First-principles data

PET-OMat-S (machine-learned potential) gives monoclinic Ni3PdCo4 [C2/m] a ΔE_f of 0.0 eV per atom.